Calculated properties

[SevenNet-l3i5 (machine-learned potential)] MoCo2Ni (space group I-4m2, no. 119) (remark: without LO-TO splitting): maximum zone-center phonon frequency (no LO-TO splitting) = 272 cm^-1
[SevenNet-l3i5 (machine-learned potential)] Ba2PtCuAl4 (space group Amm2, no. 38) (remark: without LO-TO splitting): maximum zone-center phonon frequency (no LO-TO splitting) = 299 cm^-1
[MACE-MPA-0 (machine-learned potential)] CoNi2Sn8 (space group P-1, no. 2) (remark: without LO-TO splitting): maximum zone-center phonon frequency (no LO-TO splitting) = 252 cm^-1
[CHGNet 0.3.0 (machine-learned potential)] Ba3Ti2O3S4 (space group P63, no. 173) (remark: without LO-TO splitting): maximum zone-center phonon frequency (no LO-TO splitting) = 704 cm^-1